Calculated properties

PET-OMat-S (machine-learned potential) run on W6CoPtNi4 (Amm2) finished: average volume per atom = 13.7 Å3/atom
SCAN run on Li7 Nb1 (Fm-3m, No. 225) (remark: doubtful: a missing or small moment may come from starting with too little spin, or none) finished: near-Fermi-level density of states (DOS, window half-width ≈ 0.2 eV) = 1.492 states/eV per atom